{"formula": "tetragonal ScAuAg", "sg": "I4mm, tetragonal", "case": "under uniaxial strain of +1% in the [110] direction", "xc": "LDA", "density of states within about 0.2 eV of the Fermi level [states/eV per atom]": 0.365, "mean Fermi velocity [10⁵ m/s]": 5.464, "energy relative to the unstrained cell [meV/atom]": 1.062, "uniaxial stress, positive in tension [GPa]": 2.055}
{"formula": "tetragonal MgZr3Ti2", "sg": "P4/mmm, tetragonal", "xc": "r²SCAN-L", "density of states within about 0.2 eV of the Fermi level [states/eV per atom]": 1.128}
{"formula": "orthorhombic Hf2WN3", "sg": "Immm, orthorhombic", "xc": "rev-vdW-DF2", "density of states within about 0.2 eV of the Fermi level [states/eV per atom]": 0.333}
{"formula": "tetragonal Cd5Ag", "sg": "P4/mmm, tetragonal", "xc": "SCAN", "density of states within about 0.2 eV of the Fermi level [states/eV per atom]": 0.370}